Calculated properties

Q: What does r²SCAN give for Mg3Mn4Si4 (Immm, no. 71) (elements: Mn and Si)?
A: The lowest Mn–Si antisite pair formation energy is 1.21 eV.